{"compound": "stannite-type Cu2CdSiTe4", "system": "biaxially strained by +3% in the (110) plane", "method": "r2SCAN", "lowest optical phonon frequency at Γ (imaginary shown as negative) [cm-1]": 46.03}
{"compound": "CdZn5S5Se", "space_group": "P3m1", "method": "Stillinger-Weber (force field)", "lowest optical phonon frequency at Γ (imaginary shown as negative) [cm-1]": 42.35}